Q: What does r²SCAN give for an O atom (bonded to 2 Ga and 1 Zn at 1.84 to 1.90 Å) in amorphous In-Ga-Zn oxide (In:Ga:Zn = 1:3:2) (defect-free, quenched sample 8) (remark: such values missed their lab check; a learned potential made the glass)?
A: The NQCC C_Q for ¹⁷O is 5.77 MHz and the quadrupolar asymmetry parameter ηQ is 0.28.

Task: estimate the HSE06 on r2SCAN geometries result for an O atom (bonded to 3 Ga; 3.81 Å from the defect) at an O vacancy holding two H (charge +2; as one H on metal and a hydroxyl; the missing O was bonded to 1 In and 2 Ga; nearest metals Ga at 1.8 Å, Ga at 1.9 Å, In at 2.3 Å, Ga at 3.1 Å and Ga at 3.3 Å) in amorphous In-Ga-O with In:Ga = 1:5 (remark: such values missed their lab check; a learned potential made the glass).
Answer: NQCC C_Q for ¹⁷O 6.23 MHz

Q: What does r²SCAN give for an O atom (bonded to 2 In and 2 Zn; to 1 In and 2 Zn without the defect; 3.66 Å from the defect) at interstitial H (charge -1; as a hydroxyl; nearest metals In at 2.4 Å, Zn at 2.5 Å, In at 2.7 Å, In at 2.9 Å and In at 2.9 Å) in amorphous In-Zn-O with In:Zn = 5:1 (remark: such values missed their lab check; a learned potential made the glass; it may ionize in a larger cell; metals trap two of the electrons, and in HSE06 such forms are almost never as stable as charge +1)?
A: The NQCC C_Q for ¹⁷O is 2.03 MHz and the quadrupolar asymmetry parameter ηQ is 0.52.

Q: What does HSE06 on r2SCAN geometries give for an O atom (bonded to 2 Ga and 1 Zn at 1.86 to 2.02 Å) in amorphous In-Ga-Zn oxide (In:Ga:Zn = 1:2:1) (defect-free, quenched sample 7) (remark: such values missed their lab check; a learned potential made the glass; the sign means little, as η is near 1)?
A: The NQCC C_Q for ¹⁷O is 3.73 MHz.

Task: estimate the HSE06 on r2SCAN geometries result for an O atom (neighbours Ga at 1.90 Å (which has 5 O), Zn at 1.91 Å (3 O), Zn at 2.08 Å (5 O), In at 2.63 Å (7 O); 2.97 Å from the defect) at interstitial H (charge -1; as H on metal; nearest metals Zn at 1.6 Å, Zn at 1.8 Å, Ga at 2.5 Å, Zn at 3.1 Å and In at 3.2 Å) in amorphous indium gallium zinc oxide with an atomic ratio of In:Ga:Zn = 1:3:6 (remark: such values missed their lab check; a learned potential made the glass; usually not the lowest form at this charge).
Answer: NQCC C_Q for ¹⁷O -4.32 MHz and quadrupolar asymmetry parameter ηQ 0.79

Q: What does HSE06 on r2SCAN geometries give for an O atom (bonded to 3 Ga; 3.50 Å from the defect) at interstitial H (charge -1; as a hydroxyl; nearest metals Ga at 2.5 Å, Ga at 2.6 Å, Ga at 3.1 Å, Ga at 3.1 Å and Ga at 3.2 Å) in amorphous form of Ga2O3 (remark: such values missed their lab check; a learned potential made the glass; metals trap two of the electrons; includes a lasting rearrangement of the glass)?
A: The NQCC C_Q for ¹⁷O is 5.48 MHz.

Q: What does HSE06 on r2SCAN geometries give for an O atom (bonded to 3 In and 1 Ga at 1.83 to 2.29 Å) in amorphous In-Ga-Zn oxide (In:Ga:Zn = 3:1:1) (defect-free, quenched sample 8) (remark: such values missed their lab check; a learned potential made the glass)?
A: The NQCC C_Q for ¹⁷O is 2.34 MHz.

Task: estimate the LAK on r2SCAN geometries result for an O atom (bonded to 4 In; 3.33 Å from the defect) at interstitial H (charge +1; as a hydroxyl; nearest metals Zn at 2.4 Å, In at 2.6 Å, In at 2.8 Å, In at 2.9 Å and In at 3.0 Å) in amorphous In-Zn-O with In:Zn = 2:1 (remark: such values missed their lab check; a learned potential made the glass; the structure isn't a minimum in HSE06).
Answer: NQCC C_Q for ¹⁷O 2.66 MHz

Q: What does HSE06 on r2SCAN geometries give for an O atom (neighbours Zn at 1.87 Å (which has 3 O), Zn at 1.93 Å (4 O), Zn at 1.98 Å (4 O), Zn at 2.29 Å (4 O); 2.61 Å from the defect) at interstitial H (charge -1; as H on metal; nearest metals Zn at 1.7 Å, Zn at 1.7 Å, Ga at 2.9 Å, Zn at 3.2 Å and Zn at 3.2 Å) in amorphous Ga-Zn-O with Ga:Zn = 1:5 (remark: such values missed their lab check; a learned potential made the glass; usually not the lowest form at this charge; the sign means little, as η is near 1)?
A: The NQCC C_Q for ¹⁷O is 3.76 MHz and the quadrupolar asymmetry parameter ηQ is 0.91.

Q: What does HSE06 on r2SCAN geometries give for an O atom (bonded to 2 Ga and 1 Zn; 2.94 Å from the defect) at an O vacancy (charge 0; the missing O was bonded to 2 Ga and 1 Zn; nearest metals Ga at 1.2 Å, Ga at 1.5 Å, Zn at 2.7 Å, Ga at 3.5 Å and Zn at 3.6 Å) in amorphous Ga-Zn-O with Ga:Zn = 2:1 (remark: such values missed their lab check; a learned potential made the glass; includes a lasting rearrangement of the glass)?
A: The NQCC C_Q for ¹⁷O is 5.52 MHz.

Q: What does r²SCAN give for an O atom (bonded to 3 Ga at 1.82 to 1.95 Å) in amorphous Ga-Zn-O with Ga:Zn = 5:1 (non-defective cell, melt-quench realization 7) (remark: such values missed their lab check; a learned potential made the glass)?
A: The NQCC C_Q for ¹⁷O is 4.54 MHz and the quadrupolar asymmetry parameter ηQ is 0.25.

Q: What does r²SCAN give for an O atom (bonded to 2 In and 2 Ga; 2.29 Å from the defect) at an O vacancy holding one H (charge -1; as H on metal; the missing O was bonded to 1 In and 3 Ga; nearest metals Ga at 1.7 Å, Ga at 1.9 Å, Ga at 2.2 Å, In at 2.5 Å and Ga at 3.4 Å) in amorphous In-Ga oxide (In:Ga = 1:2) (remark: such values missed their lab check; a learned potential made the glass; it may ionize in a larger cell; metals trap two of the electrons, and in HSE06 such forms are almost never as stable as charge +1)?
A: The NQCC C_Q for ¹⁷O is 2.39 MHz and the quadrupolar asymmetry parameter ηQ is 0.85.

Task: estimate the r²SCAN result for an O atom (bonded to 3 In and 1 Zn; 3.23 Å from the defect) at an O vacancy (charge 0; the missing O was bonded to 3 In; nearest metals In at 1.7 Å, In at 2.0 Å, In at 2.3 Å, Ga at 3.0 Å and Ga at 3.5 Å) in amorphous indium gallium zinc oxide with an atomic ratio of In:Ga:Zn = 3:2:1 (remark: such values missed their lab check; a learned potential made the glass).
Answer: NQCC C_Q for ¹⁷O 1.42 MHz and quadrupolar asymmetry parameter ηQ 0.87

Task: estimate the HSE06 on r2SCAN geometries result for an O atom (bonded to 2 Ga and 1 Zn at 1.82 to 2.00 Å) in amorphous indium gallium zinc oxide with an atomic ratio of In:Ga:Zn = 1:4:1 (non-defective cell, melt-quench realization 5) (remark: such values missed their lab check; a learned potential made the glass).
Answer: NQCC C_Q for ¹⁷O 6.00 MHz

Task: estimate the HSE06 on r2SCAN geometries result for an O atom (bonded to 2 In and 2 Ga at 1.89 to 2.32 Å) in amorphous In-Ga-O with In:Ga = 3:1 (non-defective cell, melt-quench realization 6) (remark: such values missed their lab check; a learned potential made the glass; the sign means little, as η is near 1).
Answer: NQCC C_Q for ¹⁷O -2.31 MHz

Q: What does r²SCAN give for an O atom (neighbours Ga at 1.85 Å (which has 4 O), Zn at 2.09 Å (5 O), In at 2.10 Å (4 O); 3.0 Å from the defect) at an O vacancy holding one H (charge +1; as H on metal; the missing O was bonded to 3 In and 1 Ga; nearest metals Ga at 1.9 Å, In at 2.3 Å, In at 2.5 Å, In at 2.8 Å and In at 3.5 Å) in amorphous In-Ga-Zn oxide (In:Ga:Zn = 10:1:1) (remark: such values missed their lab check; a learned potential made the glass; the sign means little, as η is near 1)?
A: The NQCC C_Q for ¹⁷O is 3.99 MHz and the quadrupolar asymmetry parameter ηQ is 0.98.